First-principles data

With DFT (r2SCAN), we obtain for FeRuTe4 (P2/m) an isochoric specific heat at 298 K of 0.211 J/(g K). With DFT (r2SCAN), we obtain for BaCa4Cu2N4 (P4/ncc) an isochoric specific heat at 298 K of 0.487 J/(g K). Calculations on Mg14ZnFeO16 (Pmmm) with r²SCAN+U yield an isochoric specific heat at 298 K of 0.835 J/(g K). With DFT (r2SCAN), we obtain for ZnTiN2 (Pna21) an isochoric specific heat at 298 K of 0.517 J/(g K). Calculations on YSiBO5 (P3_1) with DFT (r2SCAN) yield an isochoric specific heat at 298 K of 0.582 J/(g K). With r²SCAN+rVV10, we obtain for Ba2CaIn2P4 (C2/m) an isochoric specific heat at 298 K of 0.315 J/(g K). Calculations on Na4UO5 (I4/m) with DFT (r2SCAN) yield an isochoric specific heat at 298 K of 0.508 J/(g K). With DFT (r2SCAN), we obtain for CaSeO3 (P21/c) an isochoric specific heat at 298 K of 0.580 J/(g K). With r²SCAN+rVV10, we obtain for RbAuCl4 (rubidium tetrachloroaurate) (C2/c) an isochoric specific heat at 298 K of 0.331 J/(g K). With DFT (r2SCAN), we obtain for half-Heusler niobium iron antimonide an isochoric specific heat at 298 K of 0.253 J/(g K). With r²SCAN+rVV10, we obtain for K3Tl5Br8 (R-3m) an isochoric specific heat at 298 K of 0.222 J/(g K). Calculations on Tm2MgSe4 (Fd-3m) with r²SCAN+rVV10 yield an isochoric specific heat at 298 K of 0.246 J/(g K). Calculations on Sc2(SeO3)2(SeO4) (P2_1/c) with DFT (r2SCAN) yield an isochoric specific heat at 298 K of 0.565 J/(g K). With r²SCAN+rVV10, we obtain for Ca3MgTe4 (P4/mmm) an isochoric specific heat at 298 K of 0.294 J/(g K). Calculations on FeCrV4O12 (C2) with r²SCAN+U yield an isochoric specific heat at 298 K of 0.645 J/(g K). Calculations on SrGeF6 (strontium hexafluorogermanate) (R-3) with DFT (r2SCAN) yield an isochoric specific heat at 298 K of 0.595 J/(g K). With DFT (r2SCAN), we obtain for HfO2 (Pbca) an isochoric specific heat at 298 K of 0.268 J/(g K). Calculations on LiSmO2 (P2_1/c) with DFT (r2SCAN) yield an isochoric specific heat at 298 K of 0.416 J/(g K). With DFT (r2SCAN), we obtain for half-Heusler titanium nickel tin (F-43m) an isochoric specific heat at 298 K of 0.306 J/(g K). Calculations on AgGa5Se4S4 (P-42m) with DFT (r2SCAN) yield an isochoric specific heat at 298 K of 0.357 J/(g K). With r²SCAN+rVV10, we obtain for B2H6 (diborane(6)) (P2_1/c) an isochoric specific heat at 298 K of 2.58 J/(g K). With r²SCAN+rVV10, we obtain for SbBrO2F6 (P2/c) an isochoric specific heat at 298 K of 0.574 J/(g K). With DFT (r2SCAN), we obtain for In5S5Br (Pmn21) an isochoric specific heat at 298 K of 0.316 J/(g K). With DFT (r2SCAN), we obtain for rock-salt magnesium selenide (Fm-3m) an isochoric specific heat at 298 K of 0.455 J/(g K). Calculations on RbNaTiO3 (C2/c) with DFT (r2SCAN) yield an isochoric specific heat at 298 K of 0.589 J/(g K). With DFT (r2SCAN), we obtain for Tl2SiF6 (thallium(I) hexafluorosilicate) (Fm-3m) an isochoric specific heat at 298 K of 0.329 J/(g K). Calculations on Ga2AlCrSe6 (C2/c) with DFT (r2SCAN) yield an isochoric specific heat at 298 K of 0.337 J/(g K). With DFT (r2SCAN), we obtain for NH4ZnBP2O8 (P-1) an isochoric specific heat at 298 K of 0.776 J/(g K). Calculations on Ca(N3)2 (calcium azide) (Fddd) with DFT (r2SCAN) yield an isochoric specific heat at 298 K of 0.937 J/(g K). With DFT (r2SCAN), we obtain for TeO3 (Pnma) an isochoric specific heat at 298 K of 0.405 J/(g K). Calculations on PbCl2-type calcium fluoride with DFT (r2SCAN) yield an isochoric specific heat at 298 K of 0.835 J/(g K). Calculations on CaMg2Al2N4 (Cm) with DFT (r2SCAN) yield an isochoric specific heat at 298 K of 0.789 J/(g K).